When Nb3Mo2WRu3Ni3 [P-1] is calculated with HSE06, the theoretical band gap is 0.00 eV.

We ran HSE06 on M'-lutetium tantalate and found that its theoretical band gap is 5.68 eV.

We ran GGA-PBEsol on orthorhombic tantalum diphosphide (TaP2) [No. 71] and found that its theoretical band gap is 0.00 eV.

When L10 iron platinum [No. 123] (at the lattice parameters of RuPt) is calculated with MS-PBEl, the theoretical band gap is 0.00 eV.

We ran HSE12s on tetragonal Au2LiSbS4 [No. 82] and found that its theoretical band gap is 1.08 eV.

We ran rVV10 on tetragonal GaBiO2S [No. 99] and found that its theoretical band gap is 1.25 eV.

We ran HSE06 on rhombohedral Rh5Mg [No. 155] ((0001) plane strained biaxially by +2.4%) and found that its theoretical band gap is 0.00 eV.

When hexagonal CoIrV [No. 194] ((0001) plane strained biaxially by +0.75%) is calculated with HSE06, the theoretical band gap is 0.00 eV.

When rhombohedral Zn2HgMg2Te5 [No. 160] is calculated with HSE06, the theoretical band gap is 1.48 eV.

When Pd3AgCu2 [P-3m1] is calculated with r²SCAN-L, the theoretical band gap is 0.00 eV.

We ran PBEsol+DMFT on orthorhombic V2ZrO4 [No. 74] (at the lattice parameters of TiV2O4) and found that its theoretical band gap is 2.27 eV.

When triclinic Al7Pt [No. 2] is calculated with HSE06, the theoretical band gap is 0.00 eV.

We ran HSE06 on orthorhombic MgLi2BrCl3 [No. 38] and found that its theoretical band gap is 6.36 eV.

When tetragonal Pt2HfCa [No. 123] is calculated with HSE06, the theoretical band gap is 0.00 eV.

We ran HSE06 on tetragonal AgLiZr4 [No. 123] and found that its theoretical band gap is 0.00 eV.

We ran HISS on Zr2AgAuZn2 [P-6m2] (at 5 GPa) and found that its theoretical band gap is 0.00 eV.